Simulation summary

monoclinic hafnium oxide in P21/c, no. 14, Ti on the Hf site complexed with an O monovacancy, O sublattice position coordinated by 3 Hf atoms, mean separation 2.08 Å, total spin magnetization 1 μB (charge state +1), 2 μB (charge state 0) / r2SCAN (remark: the spin is unsure; the host also self-traps holes; such values missed their lab check) / FWHM at 0 K of the luminescence from hole capture by a centre of charge 0: 0.48 eV
a-SiO2 with 1.4 free OH/nm², reaction Si(SCH3)3* + CH3SH(g) → Si(SCH3)4* + H* (on O) at a top Si atom (originally bonded to 4 O), surface unit cell of 1.45 nm² / r2SCAN+rVV10 (remark: not checked against measurements; a state is an ion pair, not a neutral adsorbed molecule; a state may be metastable; one patch of a glass that a learned potential made; the site is in a strained three-membered ring; the surface is metastable, as it has a lower form) / reaction energy of the ligand's uptake: -0.09 eV